Crystal  Symmetry  System  Method  Remark  E_b(solute–vacancy), with E_b > 0 for attraction [eV]
hexagonal VN  P-6m2, no. 187  vacancy-assisted Ga migration, occupying the V lattice site, associated with a missing V atom  DFT (r2SCAN)  not checked against measurements; a structure wasn't relaxed in its final electronic state  0.63
cubic CoSi2  Fm-3m, no. 225  vacancy-assisted Cr migration, occupying the Co lattice site, associated with a missing Co atom  PBEsol on r2SCAN geometries  not checked against measurements  1.29
orthorhombic Ni2Si  Pnma, no. 62  vacancy-assisted Be migration, Ni-site species + V_Ni pair, cell setting with b < a < c  PBEsol on r2SCAN geometries  not checked against measurements  0.14
Mo2C  Pbcn  K migration by the vacancy mechanism, on Mo's site, paired with a vacancy of Mo, axes a < c < b  RPBE on r2SCAN geometries  not checked against measurements  2.36